Task: estimate the ωB97M-V//r²SCAN+rVV10 result for the reaction O-Hf(NMe2)3* + H2O → O-Hf(NMe2)2(OH)* + HNMe2 (co-reactant's ligand exchange; following O-H* + Hf(NMe2)4 → O-Hf(NMe2)3* + HNMe2; the grafted Hf is bonded to one O and one OH of the surface) on amorphous Ta2O5 with 4.7 OH per nm² (1.27 nm² cell) (remark: not checked against measurements; one patch of a glass that a learned potential made; the starting surface has a lower form).
Answer: adsorption energy before reaction (negative if bound) -0.66 eV

Q: What does rev-vdW-DF2//r²SCAN+rVV10 give for the reaction O-W(NtBu)2(NMe2)* + H2 → O-WH(NtBu)2* + HNMe2 (co-reactant's ligand exchange; following O-H* + W(NtBu)2(NMe2)2 → O-W(NtBu)2(NMe2)* + HNMe2; the grafted W is bonded to one O of the surface) on hydroxylated α-cristobalite SiO2(101) (single silanols, 4.9 OH/nm²) (1.63 nm² cell) (remark: not checked against measurements)?
A: The adsorption energy before reaction (negative if bound) is -0.09 eV, the reaction energy (from the separated reactants to the separated products) is 0.95 eV, the reaction energy (from the separated reactants to the separated products, at the best site found) is 0.85 eV, the reaction energy (from the separated reactants to the adsorbed products, before desorption) is -0.21 eV and the desorption energy of the gaseous product is 1.16 eV.